Calculated properties

With r2SCAN, we obtain for orthorhombic In₄Al₂B₂Sb₃As₅ in Amm2, No. 38 a ΔH_f of -0.10 eV atom⁻¹.